DFT results

Formula  Space group  Case  Method  Remark  Result
dissociative electron capture by gaseous SbH₂(SH) to give SbH(SH) + H⁻  -  -  PBE0-D3(BJ)//ωB97X-D3(BJ)  not checked against measurements  thermochemical reaction threshold ΔE(0 K) 1.98 eV
monoclinic IGZO (InGaZnO₄)  P2/m, no. 10  point defect Ir_Ga, Ga and Zn ordered in rows, charge +1, spin 1/2, about Cs symmetry, nucleus: O with 1 Ga at 1.89 Å, 1 Ir at 1.94 Å and 1 Zn at 2.06 Å, 1.94 Å from the atom with the most spin, mean of 2 alike  DD-PBE0 on HSE06 geometries  -  ¹⁷O isotropic hyperfine coupling constant -45.0 MHz; anisotropic ¹⁷O hyperfine coupling constant b (A∥ = a + 2b) -14.7 MHz; oxygen-17 quadrupole coupling constant (QCC) 7.93 MHz; Voronoi spin population of the atom 0.086 electrons
aqueous conversion of [ScF3(H2O)3] (octahedral, singlet) to [ScF3(H2O)4] (pentagonal bipyramidal, singlet)  -  stoichiometry completed with H₂O(l)  r²SCAN-D4/SMD//B3LYP-D4 with no outer waters  not checked against measurements  standard Gibbs free energy change at 25 °C 23.0 kJ/mol
SiO2 on Si(001) (model 2)  -  Si dangling bond (backed by three Si, a model of the Pb1 centre) near the interface, 1.1 Å into the Si from interface 2  r²SCAN  one site in one model; shallow levels aren't counted  stable charge q for EV ≤ EF ≤ EC of Si 0.00 e
reaction NH3* → NH2* + H* on Ru(0001) precovered with 1.3 dmpd per nm²  -  1.59 nm² cell, dmpd: 2,4-dimethylpentadienyl  rev-vdW-DF2  this method missed its lab check on clean surfaces' barriers; any barrier to entering the layer is left out  transition-state level on the energy profile, with the gas-phase reactant as zero 0.22 eV
rhombohedral aluminium carbide  -  -  optB88-vdW//rev-vdW-DF2  not checked against measurements  formation enthalpy at 298 K including harmonic vibrational contributions -0.266 eV atom⁻¹
amorphous phase of In-Ga-Zn-O with 5:1:6 cation stoichiometry  -  In atom (bonded to 6 O; 4.00 Å from the defect) at an O vacancy holding one H (charge +1; as H on metal; the missing O was bonded to 2 In and 2 Zn; nearest metals Zn at 2.0 Å, In at 2.3 Å, Zn at 2.4 Å, In at 2.5 Å and Zn at 2.9 Å)  r²SCAN  not checked against measurements; a learned potential made the glass; without the cell's charged background, about 0.2 eV higher per unit of positive charge; with the core hole its sign may differ  initial-state In 1s core-level binding energy shift relative to the In average in the defect-free film -0.05 eV; initial-state In 1s core-level binding energy shift relative to the same atom in the defect-free structure 0.17 eV
α-cristobalite SiO₂(101) surface with 4.9 single silanol groups per nm²  -  band of the O-H stretch of hydrogen-bonded OH bonded to Hf and Si (one mode per cell) at the reacting site before the step O-HfCl3* + H2S → O-HfCl2(SH)* + HCl (earlier: HfCl4 binds at O-H and loses Cl as HCl), cell area 1.6 nm²  rev-vdW-DF2  such values missed their lab check in r2SCAN+rVV10  harmonic wavenumber 3392 cm⁻¹